tetragonal MnSb2O4 (space group P42/mbc) by DFT (r2SCAN) => theoretical Eg sampled on the k-grid (possibly larger than the full-zone gap, set to 0 when less than 0.1 eV) 1.36 eV
orthorhombic Fe9Au2Zn (space group Pmmm) by DFT-PBE => theoretical Eg sampled on the k-grid (possibly larger than the full-zone gap, set to 0 when less than 0.1 eV) 0.00 eV
RbK3EuBr6 (space group R-3c) by PBE+U => theoretical Eg sampled on the k-grid (possibly larger than the full-zone gap, set to 0 when less than 0.1 eV) 2.49 eV
orthorhombic Cr3Pd7Au2 (space group Pmmn) by DFT-PBE => theoretical Eg sampled on the k-grid (possibly larger than the full-zone gap, set to 0 when less than 0.1 eV) 0.00 eV
triclinic Ca3Ru2MnO9 (space group P1) by DFT (r2SCAN) => theoretical Eg sampled on the k-grid (possibly larger than the full-zone gap, set to 0 when less than 0.1 eV) 0.00 eV
trigonal Sr3Ni2WO9 (space group P-3m1) by PBE+U => theoretical Eg sampled on the k-grid (possibly larger than the full-zone gap, set to 0 when less than 0.1 eV) 0.00 eV
orthorhombic La2Ni2Tl (space group Pbam) by DFT-PBE => theoretical Eg sampled on the k-grid (possibly larger than the full-zone gap, set to 0 when less than 0.1 eV) 0.00 eV
monoclinic K2Fe2O3F2 (space group C2/m) by DFT (r2SCAN) => theoretical Eg sampled on the k-grid (possibly larger than the full-zone gap, set to 0 when less than 0.1 eV) 2.25 eV
Y2CoOsO7 (space group Imma) by DFT (r2SCAN) => theoretical Eg sampled on the k-grid (possibly larger than the full-zone gap, set to 0 when less than 0.1 eV) 0.00 eV
orthorhombic K3CoNiO4 (space group Cmcm) by DFT (r2SCAN) => theoretical Eg sampled on the k-grid (possibly larger than the full-zone gap, set to 0 when less than 0.1 eV) 0.88 eV
Y4NiSn8 (space group Pmm2) by DFT-PBE => theoretical Eg sampled on the k-grid (possibly larger than the full-zone gap, set to 0 when less than 0.1 eV) 0.00 eV
monoclinic Ba3SrMn4F16 (space group Cm) by PBE+U => theoretical Eg sampled on the k-grid (possibly larger than the full-zone gap, set to 0 when less than 0.1 eV) 3.53 eV